crystal, symmetry, functional, ΔH_f [eV atom⁻¹]
CsNaAs2O6, #1, r²SCAN, -1.62